Compound  Space group  System  Functional  Remark  Result
bare α-Al2O3(0001)  -  ordered monolayer of the thiol C11H24S (R-SH → RS* + H*, R = undecyl, H* on a surface anion), 3.41 molecules per nm², 2 per cell  optB88-vdW on rev-vdW-DF2 geometries  not checked against measurements  ΔE_rxn per molecule (vs uncoated surface + gas, negative if favourable) -2.66 eV
AlMe3 adsorbed on β-Si3N4(0001) with 6.0 Cl and 6.0 NH per nm²  -  coverage 0.67 per nm², intact  ωB97M-V//r2SCAN+rVV10  not checked against measurements; counts from the monomer, though the vapour can be largely dimers; at best metastable, as a reacted form is lower in r2SCAN+rVV10  E_ads (negative for stable adsorption) -0.42 eV
2H-phase MoS2 (P63/mmc) with 2% V-for-Mo substitution (dopant concentration 3.7×10²⁰ cm⁻³)  -  bulk layered structure, superlattice of neutral dopant atoms, dopant-free r2SCAN+rVV10 cell parameters  r2SCAN+rVV10  not checked against measurements  mean stress-free linear lattice strain -0.122 %; fractional change in the c lattice constant if the supercell were relaxed -0.488 %; fractional change in lattice spacing normal to c if the supercell were relaxed 0.061 %; relative change in lattice parameter per unit dopant concentration -3.30 Å^3; calculated ΔEg from dopant-induced strain only -0.027 eV
an isolated pair of neutral Sb and Pt atoms  -  lowest electronic state found, head-on collision, by centre-of-mass energy  scalar-relativistic LDA  not checked against measurements  closest-approach distance at 300 eV 1.011 angstrom; closest-approach distance at 1000 eV 0.760 angstrom; closest-approach distance at 3000 eV 0.560 angstrom
unsupported w-ZnO(11-20) film (P6_3mc, 8 cation layers)  -  zero adsorbate coverage  r2SCAN+rVV10  this method missed its lab check  relative change in interlayer spacing from the bulk value for cation layers 1 and 2 (layer 1 at the surface, mean of the two faces) -17.4 %; relative change in interlayer spacing from the bulk value for cation layers 2 and 3 (layer 1 at the surface, mean of the two faces) 4.8 %; relative change in interlayer spacing from the bulk value for cation layers 3 and 4 (layer 1 at the surface, mean of the two faces) -2.1 %; relative change in interlayer spacing from the bulk value for cation layers 4 and 5 (layer 1 at the surface, mean of the two faces) 1.8 %
amorphous In-Ga-Zn oxide (In:Ga:Zn = 2:1:3)  -  O atom (of those within 4 Å) whose 1s level changes most at an O vacancy (charge +2)  HSE06 ΔSCF on r2SCAN geometries  not checked against measurements; a learned potential made the glass; without the cell's charged background, about 0.2 eV higher per unit of positive charge; some sites include a lasting rearrangement of the glass  site-averaged O 1s CLS (8 sites, site BE minus mean O BE in the defect-free film) 0.34 eV; minimum ΔEB(O 1s) over 8 sites, referenced to the mean for O in the defect-free film -0.29 eV; O 1s BE shift vs. the defect-free film's O mean (highest of 8 sites) 1.23 eV
ZnInGaO4  R3m  Be on Zn's site, ordered model, neutral, 1e20 defects/cm³  PBEsol (partly with r2SCAN force constants) + T-matrix and Boltzmann transport  the same calculation in r2SCAN missed its lab check; the real, disordered material conducts heat much less well  average inverse relaxation time for phonon-defect scattering at 0.5 THz (mass term only) 0.0041 ns⁻¹; average inverse relaxation time for phonon-defect scattering at 1 THz (mass term only) 0.064 ns⁻¹; average inverse relaxation time for phonon-defect scattering at 1.5 THz (mass term only) 0.31 ns⁻¹; average inverse relaxation time for phonon-defect scattering at 2 THz (mass term only) 1.1 ns⁻¹; average inverse relaxation time for phonon-defect scattering at 3 THz (mass term only) 13 ns⁻¹; average inverse relaxation time for phonon-defect scattering at 4 THz (mass term only) 25 ns⁻¹
amorphous 2:1:2 indium-gallium-zinc oxide  -  Ga atom (bonded to 4 O at 1.83 to 1.88 Å), non-defective cell, melt-quench realization 2  LAK on r2SCAN geometries  such values missed their lab check; a learned potential made the glass  ⁷¹Ga quadrupolar coupling constant C_Q 21.9 MHz
a-SiOC (9 at.% C, H-free, Si42C10O64 supercell)  -  one CH4 molecule, at the saddle point of the hop through one cell's limiting aperture, a ring window of 7 Si and 7 O atoms, centered 2.31 Å from the closest atom of the undeformed glass, nearest contact H–O 2.12 Å  r2SCAN+rVV10  the glass is a bond-switching model  13th highest harmonic eigenfrequency of the guest with the glass immobilised 340 cm⁻¹; 14th highest harmonic eigenfrequency of the guest with the glass immobilised 270 cm⁻¹
hydroxylated (101) face of α-cristobalite SiO2 with 4.9 OH nm⁻² present as single silanols  -  band of the O-H stretch of weakly hydrogen-bonded OH bonded to Si (the lower in wavenumber of 2 such; one mode per cell) at the reacting site after the step O-H* + HfBr4 → O-HfBr3* + HBr, cell area 1.6 nm²  PBEsol  such values missed their lab check in r2SCAN+rVV10; the product may have lower forms  ω_harm 3428 cm⁻¹
amorphous 1:3:6 indium-gallium-zinc oxide  -  42 Zn atoms, non-defective cell, melt-quench realization 1  r2SCAN with semicore states  such values missed their lab check; a learned potential made the glass  mean absolute ⁶⁷Zn quadrupolar coupling constant C_Q over all sites 23.3 MHz; ⁶⁷Zn QCC C_Q (mean magnitude over the 30 atoms with oxygen coordination number 4) 23.0 MHz; ⁶⁷Zn QCC C_Q (mean magnitude over the 10 atoms with oxygen coordination number 5) 18.4 MHz
83°-misoriented asymmetric (1 0 -1)/(-3 3 -2) grain boundary in C11b-phase MoSi2  -  -  PBEsol  not checked against measurements  grain boundary formation energy 1.83 J m⁻²
ZrO2  P42/nmc  Cu interstitial  HSE06  -  minimum Cu–O interatomic distance in charge state +3 1.92 angstrom; minimum Cu–O interatomic distance in charge state +2 1.94 angstrom; minimum Cu–O interatomic distance in charge state +1 2.07 angstrom; minimum Cu–O interatomic distance in charge state -1 2.02 angstrom
H-free amorphous silicon oxycarbide (9% C) with one extra Ga atom  -  charge state +3, EF at midgap, averaged over the lowest-energy site of each cell  r2SCAN  not checked against measurements; the glass is a bond-switching model  incorporation energy with respect to bulk Ga 6.08 eV; solution energy (atomic Ga reference) 3.24 eV
amorphous Ga-Zn mixed oxide with a molar Ga-to-Zn ratio of 1:1  -  O vacancy (charge +1; the missing O was bonded to 2 Ga and 1 Zn; nearest metals Ga at 1.9 Å, Ga at 1.9 Å, Ga at 3.5 Å, Ga at 3.6 Å and Zn at 3.6 Å)  r2SCAN  not checked against measurements; a learned potential made the glass; the structure isn't a minimum in HSE06; this form is never the stable one in HSE06  square root of the second central moment of the full EPR spectrum due to In, Ga and H hyperfine interactions 65.9 mT; RMS field spread σB of the whole In, Ga and H EPR hyperfine pattern about its center of gravity (largest single-nucleus contribution excluded) 23.2 mT; spin participation ratio (as a fraction of a cell of about 160 atoms) 0.044
gas-phase reaction RuCp2 + Si(CH3)(OSiH3)3 → Ru(CH3)Cp + Si(OSiH3)3(cyclo[CHCHCHCHCH])  -  second reactant: a molecular model of a methyl; surface modeled: a low-k organosilicate  ωB97M-V//ωB97X-D3(BJ)  not checked against measurements; the saddle lies below the separated products; another of the model's groups binds in the highest saddle, which may lie too low; part of the path wasn't followed, so the barrier may be higher  activation enthalpy at 298 K relative to the separated reactants on the singlet surface 324.5 kJ mol⁻¹
wurtzite AlN  P63mc  N antisite on the Al site, net magnetization 1 μB (q = -1), 2 μB (q = -2)  HISS  -  ΔQ (-1/-2) 5.08 amu^½ Å; largest shift in atomic position between the relaxed -1 and -2 charge states 0.97 angstrom
gaseous RuF(CO)  -  name: carbonylfluororuthenium  PBE0-D3(BJ)//ωB97X-D3(BJ)  not checked against measurements; a ground state's spin is unsure  adiabatic ionisation potential (AIP) 8.77 eV
the bcc Mo(110) / Os2Al3-type Ru2Al3(110) junction  -  listed from the bottom up, matched at 13:3 surface cells, strained by up to 2.3%, each crystal's close-packed rows turned from the last one's by 1°  r2SCAN  an idealized interface  Q_Bader/A of the lower Mo -0.3 e/nm²; net Bader charge per unit area on the top Ru2Al3 0.3 e/nm²
two CsCl-type NiAl(110) electrodes joined by 3.4 N atoms per nm²  -  from bottom to top, no twist between close-packed directions  r2SCAN  an idealized interface  electrons lost per unit area by the N (Bader analysis, negative if gained) -8.0 e/nm²
uncovered TiN(100) vs. amorphous Si3N4 functionalized with NH2 at 4.3/nm² and NH at 4.3/nm²  -  initial uptake of (1-ethyl-1,4-cyclohexadiene)(ethylbenzene)ruthenium after the inhibitor bis(dimethylamino)dimethylsilane (100 Pa; a full layer wherever it stays), P_prec = 10 Pa  transition-state theory on r2SCAN+rVV10 (no better than guessing on published processes)  this method missed its lab check on sticking probabilities; first steps on ideal surfaces, not a film's selectivity; one patch of a glass that a learned potential made; the limits are for a further step that takes 1 s or no time; the slab has a lower form; this approach missed its lab check on selectivity; uptake on Si3N4 is rough; uptake on TiN(100) is rough  lower limit of log10(uptake rate on TiN(100) / uptake rate on Si3N4) at 150 °C -12.8; upper limit of the common logarithm of the ratio of the uptake rate on the (100) surface of TiN to that on Si3N4 at 150 °C -10.5
Hf_ad on free-standing ML 2H-WSe2  -  -  HSE06  the same atoms are lower as another defect; the spin is unsure; such sites, shapes and spins missed their lab check  total magnetic moment (spin only) in charge state -1 5 μB
c-In2O3  -  Fe incorporated on the In sublattice, charge +2, spin 3/2, on the In site with 6 O at a mean 2.18 Å, about S6 symmetry, nucleus: O with 1 Fe at 1.91 Å and 3 In at 2.25 to 2.33 Å, 1.91 Å from the atom with the most spin, mean of 6 alike  HSE06  -  p-orbital spin population in the atom's PAW sphere -0.049 electrons
gas-phase negative ion formation via e⁻ + RhI3 → RhI2⁻ + I  -  -  r2SCAN-D4//ωB97X-D3(BJ)  not checked against measurements; includes a large, rough spin-orbit shift; a ground state's spin is unsure  reaction threshold energy from thermochemistry at 0 K -1.62 eV
surface reaction Rh(CH3)(PF3)2(ads) + H(ads) → Rh(PF3)2(ads) + CH4(ads) on Al/Rh-terminated RhAl(110)  -  -  r2SCAN+rVV10//rev-vdW-DF2  the same calculation in rev-vdW-DF2 missed its lab check  activation barrier with respect to the separately adsorbed reactants 0.52 eV
H3PO4(aq) + Ti(OH)3(OTiF3)(aq) → TiF3(OP(O)(OH)2)(aq) + Ti(OH)4(aq)  -  in pure water, 1 M undissociated molecules, continuum solvation only  ωB97M-V/C-PCM//B3LYP-D4  checked against only a few measurements  reaction free energy at 25 °C 30.0 kJ mol⁻¹
Cu adatom on a pseudomorphic monolayer of Ni on Cu(111)  -  -  transition-state theory on r2SCAN+rVV10 with PBEsol's prefactor  not checked against measurements; the added element's arrangement is assumed; only a scale, as the barrier is under 3 kT  adatom hop rate per path along the easy diffusion direction at 25 °C 1.5e+11 s⁻¹; adatom hop rate per path along the easy diffusion direction at 100 °C 2.6e+11 s⁻¹; adatom hop rate per path along the easy diffusion direction at 250 °C 4.7e+11 s⁻¹; adatom hop rate per path along the easy diffusion direction at 400 °C 6.5e+11 s⁻¹
adsorbed SiF3 on Si-terminated CoSi2(111)  -  -  rev-vdW-DF2  this method missed its lab check  formation energy (gas-phase references: HF, SiH4, H2) -4.72 eV
Σ87 (11 -7 2)[11-2] symmetric tilt grain boundary in bcc Mo  -  -  r2SCAN + Landauer transport  this method missed its lab check; may not be converged  RA 0.840 fΩ m²; electron reflection coefficient R (mean) 50.1 %; Landauer conductance per unit area 0.5960 ×10¹⁵ S/m²
bare W(110)  -  tricarbonyl(trimethylenemethane)ruthenium adsorbed on a full inhibitor layer of pyridine (bound by pyridine → C5H4N* + ½ H2; 4.7 per nm²), less one molecule per cell,, 1.48 nm² cell  transition-state theory on r2SCAN+rVV10  not checked against measurements; with estimated vibrations  Ea(molecular desorption, 250 °C) in the Arrhenius rate law 0.73 eV; log10 of the pre-exponential factor for molecular desorption in s⁻¹ at 250 °C 17.6; log10 of the molecular desorption rate constant in s⁻¹ at 150 °C 8.8; log10 of the molecular desorption rate constant in s⁻¹ at 250 °C 10.5; log10 of the molecular desorption rate constant in s⁻¹ at 350 °C 11.6
amorphous HfAl2O5  -  reaction Al-O + NH3 → Al-NH2 + H-O of one molecule with one Al-O bond, at one 1.85 Å bond picked as typical, with the attacked Al bonded to 5 O, and the leaving O to 3 Al at angles of 100° and 131° to the bond  r2SCAN on r2SCAN+rVV10 geometries  not checked against measurements; a learned potential made the glass; other bonds change too; the search is unsure in glasses with a metal  initial-state energy (molecule next to the bond) referenced to the free gas and the bare glass 1.07 eV
NbAs  I41md  free-standing (001) slab, 1.18 nm thick,, 8 atomic planes, different top and bottom terminations (top: Nb), ordered array of 8.3 N adatoms per nm² on the upper surface, at 300 K, current flow in the better-conducting in-plane ⟨100⟩ direction  RPBE on rescaled r2SCAN geometries  not checked against measurements  ballistic conductance per unit width 6.50 G₀/nm; area-specific ballistic conductance G_bal/A 0.424 ×10¹⁵ S/m²; ballistic conductance per unit area relative to bulk 7.93; σ/σ_bulk (same constant τ) 5.96; ballistic conductance ratio G/G_clean (same crystallographic direction) 1.36